Computed values

| Formula | Symmetry | Case | Functional | Remark | Result |
|---|---|---|---|---|---|
| Ca3Ag3As2Sb | P31m | neutral Ag-on-Ca antisite, 27-atom cell | r2SCAN | - | average nearest-neighbor outward relaxation at the defect site -0.039 angstrom; max. displacement of host atoms 0.480 angstrom |
| monoclinic Mo3Ge4Si2 | C2/m | neutral point defect V(Ge) (next to 3 Ge, 5 Mo and 2 Si), supercell of 27 atoms | r2SCAN | - | average nearest-neighbor outward relaxation at the defect site -0.032 angstrom; max. displacement of host atoms 0.217 angstrom |
| orthorhombic Ga2BN3 | Imm2 | neutral point defect V(N) (next to 1 B), supercell of 30 atoms | r2SCAN | doubtful: the result may have an error that comes from the set-up or the analysis | average nearest-neighbor outward relaxation at the defect site 0.421 angstrom |
| monoclinic GaYI4 | C2/m | neutral point defect Y(Ga), supercell of 36 atoms | r2SCAN+rVV10 | - | average nearest-neighbor outward relaxation at the defect site -0.169 angstrom; max. displacement of host atoms 0.226 angstrom |